First-principles data

K6PbSe4 [P6_3mc] was studied in r²SCAN+rVV10, where its lowest optical vibration at Γ equals 35 cm⁻¹ and its top vibration frequency equals 188 cm⁻¹.
Within r²SCAN+rVV10, Hf2NbIn [Cmcm] is found to have a ratio of the second-greatest to the greatest of the three principal plasma energies of 0.95, a share of sunlight that a flat surface absorbs of 44 %, a transmittance of daylight through a film 10 nm thick of 25 %, a plasmonic quality −ε1/ε2 at 633 nm of 0.00, a reflectance at 633 nm of 51 % and a contrast of the reflectance between polarisations at 633 nm of 3 points.
Fe5Sn [P-3m1] was studied in r²SCAN+rVV10, where its mean ε2 of the transitions between bands from 800 to 2500 nm equals 32.8, its mean absorption of a small sphere in water from 700 to 1350 nm equals 5.3 μm² per μm³ and its mean absorption of a small sphere in water from 400 to 700 nm equals 17.1 μm² per μm³.
Fe7Ir [Im-3m] was studied in r2SCAN, where its net magnetic moment equals 2.5 μB/atom.
Within r2SCAN, CuMg2GaSe4 [I-4] is found to have a shear modulus of 23 GPa and a Young's modulus of 60 GPa.
Lu3HfAs4 [Cmmm] was studied in the Boltzmann equation for a metal (on r²SCAN's electron-phonon coupling, with PBEsol's spin-orbit correction), where its mean free path of electrons at 300 K in r2SCAN, with any correction for spin-orbit coupling equals 13.3 nm, its phonon-limited resistivity at 300 K in r2SCAN, with any correction for spin-orbit coupling equals 18.64 μΩ cm, its resistivity at 300 K of a square wire 8 nm wide in r2SCAN, with any correction for spin-orbit coupling equals 31.3 μΩ cm, its Drude lifetime of the electrons at 300 K equals 15.3 fs, its ratio of the highest to the lowest resistivity by direction in r2SCAN, with any correction for spin-orbit coupling equals 1.14 and its phonon-limited resistivity at 300 K along the best direction in r2SCAN, with any correction for spin-orbit coupling equals 17.23 μΩ cm.
Within strained cells' stresses (r²SCAN+rVV10), YBi3Te6 [R3m] is found to have a longitudinal modulus, as AMSET was given it of 54 GPa.
Within HSE06, Gd2WO6 [P2_12_12_1] (remark: without scattering by spins) is found to have a lattice thermal conductivity along a at 300 K by the Boltzmann equation in HSE06 of 2.95 W/(m K), a lattice thermal conductivity along b at 300 K by the Boltzmann equation in HSE06 of 3.01 W/(m K), a lattice thermal conductivity along c at 300 K by the Boltzmann equation in HSE06 of 3.01 W/(m K), a mean lattice thermal conductivity with one isotope of each element at 300 K by the Boltzmann equation in HSE06 of 3.00 W/(m K) and a lattice thermal conductivity in its best direction at 300 K by the Boltzmann equation in HSE06 of 3.01 W/(m K).
SrRuSi2 [P21/m] was studied in r2SCAN, where its net magnetic moment equals 0.0 μB/atom.
HfSb [P2_13] was studied in r2SCAN, where its formation energy equals -0.6 eV/atom.
Within r²SCAN, for the best-conducting or the mean polarisation, Ti5Si3B [P63/mcm] (remark: above a zero of ε1 at 1.21 eV that is too damped to count) is found to have an energy of the lowest plasmon for the best-conducting or the mean polarisation of 18.37 eV.
Within HSE06, Sc3AlN2 [P6_3/mmc] is found to have a free path beyond which half of the heat is carried at 300 K by the Boltzmann equation in HSE06 of 28.7 nm and a share of the heat-carrying phonons' scattering that is by four-phonon collisions at 300 K by the Boltzmann equation in HSE06 of 6.9 %.